According to HSE06 on r²SCAN geometries, an O atom (bonded to 2 Ga and 1 Zn; 3.67 Å from the defect) at interstitial H (charge -1; as a hydroxyl; nearest metals Zn at 2.3 Å, Zn at 2.5 Å, Zn at 2.6 Å, Zn at 2.6 Å and Ga at 2.8 Å) in amorphous Ga-Zn oxide (Ga:Zn = 1:1) (remark: such values missed their lab check; a learned potential made the glass; metals trap two of the electrons) has a quadrupole coupling C_Q of ¹⁷O of 5.63 MHz.
According to DD-PBE0 on HSE06 geometries, Cu on B's site in BN (F-43m) (charge -1, spin 1/2, about Cs symmetry, nucleus: Cu with 4 N at 1.81 to 1.82 Å, part of the defect and with the most spin) has a net spin on the atom (in its Voronoi cell) of 0.599 electrons.
According to RPBE on rescaled r²SCAN geometries, the Al_W-O_i pair in W (#229) (supercell of 108 sites, pair distance 4.78 Å, 1 shared host neighbour, O with 4 neighbouring W) (remark: not checked against measurements; the interaction reaches far, so further shells and periodic images may matter) has a binding energy (positive if they attract) of 0.192 eV.
According to r2SCAN, a Ga atom (bonded to 5 O; 3.87 Å from the defect) at an O vacancy holding two H (charge 0; as two H on metals; the missing O was bonded to 2 Ga and 1 Zn; nearest metals Ga at 1.7 Å, Zn at 2.6 Å, Ga at 2.6 Å, Ga at 3.1 Å and Ga at 3.1 Å) in a-In–Ga–Zn–O with cation ratio In:Ga:Zn = 1:2:1 (remark: such values missed their lab check; a learned potential made the glass; includes a lasting rearrangement of the glass) has a quadrupole coupling C_Q of ⁷¹Ga of 14.4 MHz and a field-gradient asymmetry η of 0.86.
According to DD-PBE0 on HSE06 geometries, Si on Hf's site next to W on Hf's site in monoclinic HfO2 (P21/c) (charge -2, spin 1, about C1 symmetry, nucleus: O with 1 Si at 1.67 Å, 1 Hf at 2.15 Å and 1 W at 2.15 Å, 2.15 Å from the atom with the most spin) (remark: may be spin-contaminated) has an isotropic ¹⁷O hyperfine coupling a of 27.0 MHz, an axial ¹⁷O hyperfine coupling b (A∥ = a + 2b) of 5.65 MHz, a quadrupole coupling eQVzz/h of ¹⁷O of -3.62 MHz and a net spin on the atom (in its Voronoi cell) of 0.023 electrons.
According to PBEsol, the band of the skeletal bend at CH bonded to two C and Ru (mixed with the antisymmetric Ru-C stretch of CH bonded to two C and Ru; the lower in wavenumber of 2 such; 2 modes per cell) at the reacting site before the step O-Ru(C5H5)* + HCOOH → O-Ru(O2CH)* + CpH (earlier: RuCp2 binds at O-H and loses Cp as CpH) on low-cristobalite SiO₂(101) (single-silanol coverage: 4.9 nm⁻²) (cell covering 1.6 square nanometres) (remark: such values missed their lab check in r2SCAN+rVV10) has a harmonic wavenumber (intensity-weighted mean) of 567 cm-1.
According to B3LYP-D4/C-PCM, the first transition state in the aqueous oxidation of the Si-H bond of Si(SiH3)3-H (a cluster model of silicon) by HO2⁻ (1 further explicit water, etchant at 1 mol/L, multistep oxidation; at this point: Si-O forms) has a Si-H distance (bond to the leaving group) of 1.539 Å, a magnitude of the imaginary frequency of 76 cm-1, a Si-O distance (forming bond) of 2.217 Å and an angle between the forming bond and the bond to the leaving group of 176 degrees.
At the HSE06 on r²SCAN geometries level, an interstitial cobalt impurity in amorphous hydrogenated carbon (a-C:H, 36% H) (E_F at midgap) (remark: not checked against measurements; the glass is a bond-switching model; charge or spin leaves the guest in some cells) shows a most stable charge state of 0.00 e.
At the transition-state theory on rev-vdW-DF2 on r²SCAN+rVV10 geometries level, one Br atom on free-standing monolayer 1H-WS2 with two S vacancies, one in each face and as close as they can be (remark: not checked against measurements; bonds of the sheet break open; new bonds form within the sheet; an electronic state is unsure; the atom probably desorbs more easily than it passes; rough, by a factor of ten or more; no tunnelling) shows a log10 of the rate of crossing the barrier through the sheet in s⁻¹ (from where it lands, 25 °C) of -67.6 and a log10 of the rate of crossing the barrier through the sheet in s⁻¹ (from where it lands, 400 °C) of -23.0.
According to DD-r²SCAN, Rh replacing Sn in rutile SnO₂ (#136) (spin magnetic moments of 2 and 1 μB in charge states +1 and 0, respectively) (remark: such values missed their lab check) has a vertical emission energy if radiative (electron capture at charge +1) of 1.96 eV, a vertical photoionization energy (electron release from charge 0) of 3.30 eV, a vertical emission energy if radiative (hole capture at charge 0) of 0.69 eV and a vertical photoionization energy (hole release from charge +1) of 2.03 eV.
At the rev-vdW-DF2//r²SCAN+rVV10 level, S-covered Ru(101̄0) at a coverage of 13.1 S atoms/nm², starting from the clean surface (simulation cell with a 0.92 nm² cross-section parallel to the surface) (remark: a rebuilt layer, which a real surface needn't reach; r2SCAN+rVV10 missed its lab check on level shifts; r2SCAN+rVV10's magnetism here may be an artefact) shows a work function of 5.40 eV and a change in work function from the unmodified surface of 0.39 eV.
According to RPBE on r²SCAN+rVV10 geometries, single Sr atom on unsupported 1H-phase MoTe₂ monolayer with one substitutional O at an upper-face Te site (remark: not checked against measurements) has a barrier to pass through the sheet from where it lands (from above) of 2.81 eV and a barrier to pass through the sheet from where it lands (from below) of 1.68 eV.
According to PBEsol ΔSCF on r²SCAN+rVV10 geometries, a C atom (in a molecule with no bond to the surface; bonded to N and 3 C; one of 2 alike) of intact adsorbed SiH2(NHtBu)2 on β-Si₃N₄(0001) (6.0 NH₂/nm², 6.0 NH/nm²) (adsorbed at an areal density of 0.67/nm²) (remark: its lab check passed, but had no case like this) has a core-level C 1s binding energy (from the vacuum level of the adsorbate-free surface, calibrated to one measured line) of 290.39 eV.
At the DLPNO-CCSD(T)/CBS//B3LYP-D4 plus ωB97M-V/SMD solvation level, the aqueous reaction Br2 + GeH2(SiH3)2 → SiH3Br + GeH2Br(SiH3) (undissociated molecules at 1 mol/L in pure water, no explicit solvent) (remark: checked against only a few measurements) shows a Gibbs energy of reaction at 25 °C of -250.1 kJ/mol.
At the r²SCAN+rVV10 level, a gain peak (mostly the Si-H stretch of SiH2 bonded to two O; the lower in wavenumber of 2 such) in the infrared difference spectrum (after less before, reacting groups only, field normal to the surface, 20 cm-1 line width) of the step O-H* + O-SiH2(NEt2)* → (O)2SiH2* + HNEt2 (earlier: SiH2(NEt2)2 binds at O-H and loses NEt2 as HNEt2) on amorphous InGaZnO4 with 6.9 OH per nm² (1.2 nm² cell) (remark: such values missed their lab check in r2SCAN+rVV10; one small patch, and a learned potential made the glass; the product may have lower forms) shows a harmonic wavenumber of 2107 cm-1.
At the r2SCAN level, an O atom (bonded to 2 In and 2 Zn; 3.02 Å from the defect) at interstitial H (charge -1; as H on metal; nearest metals In at 1.8 Å, Zn at 1.9 Å, In at 2.8 Å, Zn at 2.9 Å and In at 2.9 Å) in In-Zn-O in the amorphous phase (In:Zn at. ratio 5:1) (remark: not checked against measurements; a learned potential made the glass; usually not the lowest form at this charge; without the cell's charged background, about 0.2 eV higher per unit of positive charge; with the core hole its sign may differ) shows an initial-state O 1s binding-energy shift (relative to its element's mean in the defect-free film) of -0.09 eV and an initial-state O 1s binding-energy shift (relative to the same atom without the defect) of 0.04 eV.